## α-In$_2$Se$_3$-structured bilayer In$_2$S$_3$ with cation coordination 4-6-6-4 and site sequence AbBcA BaCcB from bottom to top, out-of-plane pressure of 8 GPa, stacking labeled bottom to top, anions in uppercase
rev-vdW-DF2 results
remark: not checked against measurements; a layer's own planes slip at some shifts, so it may keep its form only by symmetry
calculated band gap E$_g$: 0.38 eV

## clean (0001)-oriented α-Al$_2$O$_3$ surface, C atom (bonded to 3 H and C; C-C 1.54 Å) of intact adsorbed Ta(NtBu)(NEt2)3, adsorbed at a surface density of 0.73 × 10¹⁴ per cm²
r²SCAN+rVV10 results
remark: partly dissociated, with a bond stretched by over 18%
shortest C–H bond: 1.09 Å
largest bonded C–H distance: 1.11 Å
height relative to the topmost heavy atom of the surface before adsorption: 2.6 Å

## amorphous SiO2 with 2.1 OSiMe3 and 2.1 OH per nm², etch step (*O)3Si(OSi(CH3)3) + HCl(g) → (*O)3SiCl + Si(CH3)3(OH)(g) (HCl replacing OSi(CH3)3), at the Si that starts bonded to O at 1.59, O at 1.61, O at 1.65 and O at 1.65 Å, whose 1.59 Å bond breaks, 1.45 nm² cell
r²SCAN+rVV10 results
remark: one patch of a glass that a learned potential made; one site of one small amorphous model
length of the newly formed Si–Cl bond in the product: 2.03 Å

## the reaction N2H4* → 2 NH2* on Ru(0001) precovered with 2.0 tmm per nm², 1.02 nm² cell, tmm: trimethylenemethane
rev-vdW-DF2 results
remark: this method missed its lab check on clean surfaces' barriers
forward activation barrier from the adsorbed reactant: 0.29 eV
reverse barrier height, E$_b$,rev, from products at infinite separation on the surface: 2.12 eV
transition-state destabilisation relative to the clean surface, both energies referenced to the gas (positive = less stable): 0.39 eV

## HfN (hafnium nitride) (space group Fm$\bar{3}$m, cubic), V solute, chemical potentials bounded by the elemental phases or spontaneous vacancy formation, competing compounds not considered
RPBE on r²SCAN geometries results
remark: not checked against measurements
equilibrium interstitial diffusion activation energy Q in the Hf-rich limit, measured from its lowest-energy site: 8.03 eV
equilibrium interstitial diffusion activation energy Q in the N-rich limit, measured from its lowest-energy site: 8.80 eV

## the reaction Co(CO)4* → Co(CO)3* + CO* on Al/Co-terminated CoAl(110) precovered with 2.2 CH3CH(CH2)CH3 per nm², 0.91 nm² cell
harmonic transition-state theory on r²SCAN+rVV10//rev-vdW-DF2 results
remark: the same calculation in rev-vdW-DF2 missed its lab check on clean surfaces' barriers; the slab's lower magnetic state isn't used; may be too fast, as any rise to the separated fragments isn't counted
log10 γ (reaction probability per gas-phase collision with the surface, no blocking by the layer, 300 °C): 0.0

## the reaction Rh(acac)3* → Rh(acac)2* + acac* on Rh(111) precovered with 0.6 acac per nm², 1.57 nm² cell, acac: acetylacetonate
harmonic transition-state theory on optB88-vdW//rev-vdW-DF2 results
remark: the same calculation in rev-vdW-DF2 missed its lab check on clean surfaces' barriers; an earlier saddle may be higher; may be too fast, as any rise to the separated fragments isn't counted
log10(k$_1$/s⁻¹), forward step, T = 200 °C: -3.3
log10(k$_1$/s⁻¹), forward step, T = 300 °C: -0.3
log10(k$_1$/s⁻¹), forward step, T = 400 °C: 1.8

## amorphous Ga-Zn mixed oxide with a molar Ga-to-Zn ratio of 5:1, O atom (neighbours Ga at 1.82 Å (which has 4 O), Ga at 1.90 Å (3 O), Zn at 1.98 Å (4 O); 2.97 Å from the defect) at an O vacancy with one H 2.1 Å away (charge -1; as H on metal; the missing O was bonded to 3 Ga; the metals nearest to the vacant site are Ga at 1.5 Å, Ga at 1.6 Å, Ga at 2.1 Å, Ga at 3.2 Å and Zn at 3.3 Å)
HSE06 on r²SCAN geometries results
remark: such values missed their lab check; a learned potential made the glass; metals trap two of the electrons
¹⁷O C_Q: 5.39 MHz
electric field gradient asymmetry parameter: 0.34

## CoFe (equiatomic iron-cobalt) (space group Pm$\bar{3}$m, cubic), shear plane (110), shear direction [001], remaining stresses zero
PBEsol results
net magnetic moment of the 2-atom cell under a shear strain of 0%: 4.46 Bohr magnetons
net magnetic moment of the 2-atom cell under a shear strain of 1.4%: 4.46 Bohr magnetons
net magnetic moment of the 2-atom cell under a shear strain of 3.5%: 4.46 Bohr magnetons
net magnetic moment of the 2-atom cell under a shear strain of 7%: 4.46 Bohr magnetons
net magnetic moment of the 2-atom cell under a shear strain of 10.5%: 4.47 Bohr magnetons
net magnetic moment of the 2-atom cell under a shear strain of 14%: 4.47 Bohr magnetons

## a-MgAl$_2$O$_4$, one H2 molecule
PBE0-D3(BJ) on r²SCAN+rVV10 geometries results
remark: not checked against measurements; a learned potential made the glass; in some cells a lower path may be missing
median permeation activation energy E$_P$ (5 cells, maximum along the most favorable pathway through the glass, measured from the free gas): 1.73 eV
median percolation barrier for diffusion through 5 glass cells, each measured from its deepest site: 1.60 eV

## Al$_2$O$_3$/GaN(0001) interface, N atom (bonded to 3 Ga at 1.84 to 1.85 Å; 2.2 Å from the defect's centre; 3.5 Å into the GaN from the interface at the N face (000-1) of GaN) at a Ga vacancy (charge -3; 4.2 Å into the GaN from the interface at the N face (000-1) of GaN) in a stack
HSE06 ΔSCF results
remark: atoms' shifts narrowly missed their lab check; one small model of the interface; the glass has partly ordered
N 1s core-level shift (CLS) referenced to the same atom in the defect-free cell: -2.58 eV

## clean Ir(100) surface after uptake of 10.2 N atoms/nm², surface area of 1.18 nm² per cell
r²SCAN+rVV10 results
remark: a rebuilt layer, which a real surface needn't reach
back-bond scission count per cell: 21

## monoclinic zirconia (space group P2$_1$/c, monoclinic), complex of N at the O position and Ge at the Zr position, q = +4, 3-coordinate O site, point group C1
HSE06 at r²SCAN's lattice results
smallest bond length r(N–O) at the defect centre: 1.280 Å

## ferroelectric orthorhombic hafnium oxide, complex of F at the O position and Al at the Hf position, charge -1, spin 1/2, on the O site with 3 Hf at a mean 2.10 Å, about C1 symmetry, nucleus: Hf with 7 O at 2.05 to 2.23 Å, 3.42 Å from the atom with the most spin
HSE06 results
remark: this charge is never the stable one; the electron may be partly the host's own
spin-up minus spin-down electron count in the atom's Voronoi cell: 0.019 electrons
N$_s$↑ − N$_s$↓ in the atom's PAW sphere: 0.001 electrons
d-projected spin magnetization within the atom's PAW sphere: 0.018 electrons

## initially bare Au(111), after adsorbing 20.6 Cl per nm², 0.87 nm² cell
r²SCAN+rVV10 results
remark: a lower structure may exist; a rebuilt layer, which a real surface needn't reach
mean net atomic charge (Bader) before modification, surface Au that gains 1 added Cl neighbors: -0.01 e
Q$_{Bader}$ (mean, after modification) of surface Au bonded to 1 added Cl: 0.13 e
initial mean bond distance to back-bonded Au neighbours, intact bonds, for surface Au that takes up 1 added Cl: 2.904 Å
mean Au–Au back-bond length after modification, intact back bonds of surface Au bonded to 1 added Cl: 2.892 Å

## sinoite (disilicon dinitride oxide), B interstitial migration, path: the lowest for long-range travel along one line, charge +3
HSE06 results
remark: a rival form or path lies close; not checked against measurements
lowest principal value of the elastic dipole difference, saddle point minus orientation-averaged ground state (positive = expansive): -12.2 eV
middle eigenvalue of ΔP = P$_{saddle}$ − ⟨P$_{ground}$ state⟩, with ⟨ ⟩ the average over orientations (positive for lattice expansion): -5.5 eV
largest principal value of the saddle-point elastic dipole tensor relative to the orientationally averaged ground-state dipole tensor (positive for lattice expansion): 15.7 eV

## VN (vanadium nitride) (space group P$\bar{6}$m2, hexagonal), vacancy-mediated migration of Os, on the N sublattice, in a pair with one N vacancy
r²SCAN results
net atomic charge of Os from Bader analysis, lowest-energy state: -0.56 e
magnetic moment of the osmium atom in the minimum-energy configuration: 0 Bohr magnetons
ground-state relaxation volume: 12.6 Å3
minimum Os-V distance in the ground state: 2.25 Å
minimum Os-N distance in the ground state: 2.27 Å

## amorphous In-Ga-Zn-O (In:Ga:Zn = 1:3:6), Ga atom (bonded to 5 O; 3.02 Å from the defect) at an O vacancy holding one H (charge -1; as H on metal; the missing O was bonded to 3 In and 1 Zn; nearest metals In at 2.1 Å, Zn at 2.3 Å, In at 2.4 Å, In at 2.4 Å and In at 3.1 Å)
HSE06 on r²SCAN geometries results
remark: such values missed their lab check; a learned potential made the glass; it may ionize in a larger cell; metals trap two of the electrons, and in HSE06 such forms are almost never as stable as charge +1
nuclear quadrupole coupling constant C_Q of ⁷¹Ga: 18.7 MHz

## amorphous In-Ga-Zn-O (In:Ga:Zn = 4:1:1), O atom (bonded to 3 In and 1 Zn; 3.43 Å from the defect) at an O vacancy holding one H (charge +1; as H on metal; the missing O was bonded to 3 In; nearest metals In at 2.1 Å, In at 2.2 Å, In at 2.2 Å, In at 3.0 Å and In at 3.5 Å)
LAK on r²SCAN geometries results
remark: such values missed their lab check; a learned potential made the glass
¹⁷O C_Q: -2.79 MHz

## one Ir atom adsorbed on the Al(111) slab with an applied equibiaxial tensile strain of 3%
transition-state theory on PBEsol results
remark: not checked against measurements; the adatom is metastable, as it's lower once it enters or rearranges the surface; it's partly embedded in the top layer; the prefactor is assumed, and may be tenfold off
adatom hop rate per path along the easy diffusion direction at 25 °C: 3.1 s⁻¹
adatom hop rate per path along the easy diffusion direction at 100 °C: 1100 s⁻¹
adatom hop rate per path along the easy diffusion direction at 250 °C: 1.1e+06 s⁻¹
adatom hop rate per path along the easy diffusion direction at 400 °C: 5e+07 s⁻¹

## the gas-phase protolysis SiI3CH3 + HI → SiI4 + CH4
transition-state theory with Eckart tunneling on ωB97M-V//ωB97X-D3(BJ) results
remark: this method missed its lab check on rates
log₁₀ reaction probability per collision (100 °C, high-pressure limit): -35.2
log₁₀ reaction probability per collision (200 °C, high-pressure limit): -28.7
log₁₀ reaction probability per collision (300 °C, high-pressure limit): -24.4
log₁₀ reaction probability per collision (400 °C, high-pressure limit): -21.4

## Nb (niobium) (space group Im$\bar{3}$m, cubic), one fluorine atom captured by a single vacancy, F coordinated by 5 Nb
RPBE on rescaled r²SCAN geometries results
remark: not checked against measurements
interstitial F–vacancy binding energy without zero-point correction (positive = attractive): 1.73 eV
energy released when the vacancy captures an interstitial F atom (positive if exothermic, with r²SCAN zero-point correction): 1.74 eV

## a-InGaZnO$_4$ (cooling rate 270 K/ps), In atom (with a share of the trapped electrons; neighbours O at 2.11, 2.11 and 2.19 Å; nearest metal Ga at 2.62 Å; 1.33 Å from the defect) at an O vacancy with one H 2.7 Å away (charge -1; as H on metal; the missing O was bonded to 1 In, 1 Ga and 1 Zn; the metals nearest to the vacant site are In at 1.3 Å, Ga at 1.6 Å, Zn at 2.7 Å, In at 3.1 Å and Ga at 3.4 Å)
r²SCAN ΔSCF results
remark: not checked against measurements; a learned potential made the glass; metals trap two of the electrons, and in HSE06 such forms are almost never as stable as charge +1; without the cell's charged background, about 0.2 eV higher per unit of positive charge
ΔE$_B$(In 3d) with respect to the pristine-film In average: -0.02 eV

## bixbyite indium oxide (space group Ia$\bar{3}$, cubic), complex of Zn at the In position and Si at the In position, charge +1, spin 1/2, on the In site with 6 O at a mean 2.19 Å and the In site with 6 O at a mean 2.19 Å, about C1 symmetry, nucleus: In with 6 O at 2.12 to 2.33 Å, 2.12 Å from the atom with the most spin
HSE06 results
remark: a lower, rearranged state exists; the isotropic part lacks core polarization
A$_{iso}$(¹¹⁵In): -142 MHz
anisotropic ¹¹⁵In hyperfine interaction constant b (A∥ = a + 2b): -4.60 MHz